Q: What does PET-OMAD-S (machine-learned potential) give for tungsten molybdenum silicide (W2MoSi6) (space group C222, no. 21)?
A: The bulk modulus is 211 GPa.

Q: What does PBEsol give for MgRh2NiC (space group P4/mmm)?
A: The bulk modulus is 215 GPa.

Q: What does HSE06 give for barium lanthanum oxide (Ba3LaO4) (space group C2/m, no. 12)?
A: The bulk modulus is 82 GPa.

Q: What does vdW-DF-cx give for NaLiSe (space group P4/nmm)?
A: The bulk modulus is 30 GPa.

Q: What does PBEsol give for Cd2MgSeTe2 (space group Cm, no. 8)?
A: The bulk modulus is 43 GPa.

Task: estimate the PET-OMAD-S (machine-learned potential) result for BrSbZn2 (space group P-4m2, no. 115).
Answer: bulk modulus 33 GPa

Q: What does MACE-MPA-0+D3(BJ) (machine-learned potential) give for Ba2Ag2Bi2Se5S (space group Pm)?
A: The bulk modulus is 42 GPa.

Q: What does PBEsol give for ScCuSnS3 (space group P21/m)?
A: The bulk modulus is 50 GPa.

Q: What does PBEsol give for intermetallic RuRh4Al5 (space group P4/mmm, no. 123)?
A: The bulk modulus is 214 GPa.

Task: estimate the PBEsol result for BeGa2SeTe3 (space group P1, no. 1).
Answer: bulk modulus 40 GPa

Task: estimate the PET-OMat-S (machine-learned potential) result for silver rhodium sulfide (AgRhS2) (space group R-3m, no. 166).
Answer: bulk modulus 85 GPa

Q: What does HSE06 give for intermetallic TiWNi2Zn2 (space group P-3m1, no. 164)?
A: The bulk modulus is 181 GPa.

Q: What does PBEsol give for NbRuAl (space group P-6m2)?
A: The bulk modulus is 202 GPa.

Task: estimate the PBEsol result for Al4AsGaN4 (space group Imm2, no. 44).
Answer: bulk modulus 156 GPa

Q: What does PBEsol give for Ca2Mg3Pd2 (space group C2/m)?
A: The bulk modulus is 51 GPa.

Q: What does PBEsol give for Ge2SeSn4Te5 (space group P3m1, no. 156)?
A: The bulk modulus is 43 GPa.